Relaxed structures from a DFT study of Ta at the coincidence interface of Cu(111) with C-terminated 3C-SiC(-1-1-1)

They can include metastable forms and reference structures, such as a clean host or a free molecule. Learned potentials proposed many of the starting structures, and made any amorphous part.

A slab (C36Cu90Si36Ta, net moment 1.8 μB), relaxed in r2SCAN with the first 31 atoms held:
163
Lattice="8.8487 2.1895 0 -6.3205 6.5684 0 0 0 35.66" pbc="T T F"
C 0.001 0 13.914
C 5.888 1.47 13.917
C -2.095 2.189 13.915
C 0.859 2.925 13.917
C 3.794 3.649 13.915
C -1.263 5.109 13.92
C 1.683 5.848 13.915
C 4.634 6.553 13.917
C -3.376 7.29 13.915
Si -0.4 1.71 14.564
Si 2.542 2.425 14.586
Si 5.479 3.177 14.586
Si -2.523 3.885 14.578
Si 0.427 4.629 14.578
Si 3.36 5.345 14.586
Si -4.638 6.062 14.564
Si -1.692 6.812 14.578
Si 1.25 7.555 14.564
Cu 0.001 0 16.609
Cu 1.297 2.202 16.744
Cu 6.296 2.211 16.744
Cu 3.789 6.535 16.744
Cu -1.202 2.198 16.786
Cu 3.759 2.184 16.779
Cu 2.542 4.412 16.779
Cu 5.08 4.352 16.779
Cu -3.814 6.511 16.786
Cu 1.227 6.617 16.786
Cu -2.509 4.326 16.877
Cu 0.038 4.421 16.877
Cu -1.317 6.58 16.877
Ta 4.186 1.954 5.215
C 2.998 0.76 6.31
C 5.845 1.475 6.289
C 0.858 2.916 6.33
C 3.818 3.599 6.31
C 0.002 0.013 6.477
C -2.091 2.189 6.53
C -4.196 4.374 6.474
C -1.251 5.101 6.531
C 1.681 5.828 6.477
Si -0.363 1.751 6.904
Si 0.446 4.553 6.905
Si 3.379 5.329 6.892
Si -4.616 6.099 6.892
Si 1.245 7.547 6.884
Si 2.408 2.469 7.028
Si -2.519 3.89 6.959
Si 5.521 3.196 7.068
Si -1.667 6.761 7.069
C 3.378 5.338 8.831
C -4.622 6.092 8.831
C 1.25 7.546 8.828
C -0.424 1.701 8.867
C 2.54 2.431 8.895
C 5.473 3.153 8.917
C -2.527 3.892 8.895
C 0.422 4.628 8.868
C -1.686 6.822 8.918
Si 2.95 7.055 9.446
Si 1.256 1.213 9.496
Si 4.206 1.948 9.542
Si 7.181 2.675 9.501
Si -0.831 3.404 9.498
Si 2.103 4.145 9.498
Si 5.052 4.872 9.51
Si -2.959 5.591 9.511
Si 0.015 6.319 9.504
C 1.266 1.213 11.388
C 4.211 1.946 11.413
C 7.166 2.673 11.391
C -0.836 3.407 11.393
C 2.111 4.142 11.389
C 5.057 4.864 11.395
C -2.953 5.592 11.396
C 0.002 6.331 11.393
C 2.951 7.055 11.358
Si 5.9 1.463 12.031
Si -2.098 2.19 12.024
Si 0.85 2.92 12.023
Si 3.791 3.652 12.032
Si -1.261 5.109 12.029
Si 1.687 5.846 12.02
Si -6.318 6.565 12.014
Si 4.629 6.565 12.023
Si -3.375 7.292 12.031
Cu 0.018 1.449 18.833
Cu -5.069 5.824 18.832
Cu 1.264 8.044 18.833
Cu 2.539 1.443 18.87
Cu 5.061 1.478 18.889
Cu -1.25 3.643 18.9
Cu 1.283 3.633 18.89
Cu 3.793 3.646 18.887
Cu 6.327 3.662 18.872
Cu -2.535 5.824 18.901
Cu -0.003 5.848 18.901
Cu 2.514 5.833 18.871
Cu 5.039 5.827 18.889
Cu 1.263 0.715 20.916
Cu -2.532 2.915 20.946
Cu 0.008 2.902 20.939
Cu 2.535 2.901 20.945
Cu 5.058 2.922 20.946
Cu 7.588 2.915 20.918
Cu -3.804 5.1 20.938
Cu 1.264 5.096 20.946
Cu 3.781 5.099 20.944
Cu -2.524 7.292 20.945
Cu 0.003 7.302 20.939
Cu 2.522 7.294 20.918
Cu -1.264 5.101 20.955
Cu -1.268 2.176 22.998
Cu 1.263 2.169 23
Cu 3.793 2.177 23.013
Cu 6.318 2.182 22.999
Cu -2.536 4.371 23.003
Cu -0.003 4.362 23.003
Cu 2.522 4.359 23.005
Cu 5.048 4.371 23.006
Cu -3.797 6.558 22.997
Cu -1.263 6.561 23.003
Cu 1.261 6.556 22.994
Cu 3.782 6.558 22.995
Cu 2.523 8.746 22.99
Cu -0.009 1.442 25.061
Cu 2.525 1.446 25.076
Cu 5.051 1.446 25.076
Cu -1.272 3.634 25.063
Cu 1.261 3.626 25.064
Cu 3.785 3.632 25.076
Cu 6.306 3.633 25.062
Cu -5.064 5.827 25.057
Cu -2.534 5.833 25.064
Cu -0.003 5.822 25.063
Cu 2.522 5.821 25.057
Cu 5.046 5.829 25.063
Cu 1.255 8.012 25.056
Cu 1.262 0.712 27.119
Cu -2.538 2.895 27.112
Cu -0.009 2.899 27.112
Cu 7.571 2.898 27.106
Cu -3.798 5.091 27.108
Cu -1.277 5.087 27.113
Cu 1.256 5.081 27.109
Cu 3.784 5.08 27.119
Cu -0.015 7.278 27.121
Cu 2.519 7.276 27.106
Cu 2.538 2.885 27.158
Cu 5.028 2.887 27.156
Cu -2.535 7.301 27.159
Cu 1.23 2.165 29.132
Cu 6.336 2.163 29.129
Cu 2.508 4.378 29.132
Cu 5.058 4.377 29.132
Cu -3.815 6.526 29.131
Cu -1.258 6.522 29.135
Cu -1.284 2.165 29.159
Cu -0.005 4.347 29.162
Cu -2.534 4.364 29.161
Cu 1.253 6.549 29.159
Cu 3.78 6.541 29.158
Cu 2.525 8.734 29.157
